1. Zr₄CoPt(100) surface (space group No. 97), 13.0 Å film: LDA (remark: doubtful: it includes the strain energy of another functional's geometry) surface energy 2.26 J/m²
2. HfTaN₂ (space group No. 164), titanium atom occupying a hafnium lattice site (TiHf), 1 in 9: HSE12s density of states within about 0.4 eV of the Fermi level 0.360 states/eV per atom
3. NbV₄W₅(110) surface (space group No. 123), 6.5 Å film: HSE06 work function 4.95 eV
4. aluminum nitride, chromium atom occupying an aluminum lattice site (CrAl), 1 in 36: HSE06 theoretical widest gap near the Fermi level 1.928 eV, theoretical gap between filled and empty levels 0.916 eV, net spin moment of the cell 3 μB, largest spin moment on one atom 2.794 μB; vs experiment: undoped AlN (adamantine, P63mc): band gap = 6.2 eV (300 K)
5. Ta₂CrSe₄Te₂ (space group No. 156), indium atom occupying a tantalum lattice site (InTa) (site 1 of 2), 1 in 8: r2SCAN+rVV10 (remark: doubtful: the cells may be in different spin or electronic states, so their differences needn't come from the stated change) density of states within about 0.4 eV of the Fermi level 0.413 states/eV per atom, spin polarisation near the Fermi level 14.42 %, net spin moment of the cell 6.663 μB
6. PdGeSe₄, neutral vacant selenium site (VSe) (next to 2 Ge and 1 Pd) in a sheet, 36-atom cell: TASK theoretical widest gap near the Fermi level 0.457 eV, theoretical gap between filled and empty levels 0.338 eV
7. Zr₆TeSSe₁₀ (space group No. 1): HSE06 (remark: doubtful) electron effective mass 0.50 electron masses
8. In₆P₂AsSb₃ (space group No. 25), neutral arsenic-on-phosphorus antisite (AsP) (site 2 of 2), 24-atom cell: PBE0 theoretical widest gap near the Fermi level 0.777 eV, theoretical gap between filled and empty levels 0.777 eV